otherwise Cl-covered Si(001)-2×1, reaction Ge2H6(g) → Ge2H5* + H* (dissociative adsorption) at the two atoms of one dimer (bare Si and bare Si), 2.36 nm² cell; r²SCAN+rVV10; d_Ge–Si (newly formed bond, final state) 2.40 Å; d_H–Si (newly formed bond, final state) 1.49 Å
clean Si(001)-2×1 with a single Ge atom immediately beneath the site, reaction GeH4(g) → GeH3* + H* (dissociative adsorption) at the two atoms of one dimer (bare Si and bare Si), 2.36 nm² cell; r²SCAN+rVV10; d_Ge-Si (new bond, final state) 2.37 Å; d_H-Si (new bond, final state) 1.49 Å